DFT results

Q: What does HSE06 hybrid DFT give for MgTa2C (R3m, rhombohedral)?
A: The electronic DOS in a window of about ±0.2 eV centered on the Fermi energy is 0.266 states/eV per atom and the average vF is 4.044 10⁵ m/s.

Q: What does HSE06 hybrid DFT give for TaNbCSn (P-3m1, trigonal)?
A: The electronic DOS in a window of about ±0.2 eV centered on the Fermi energy is 0.335 states/eV per atom.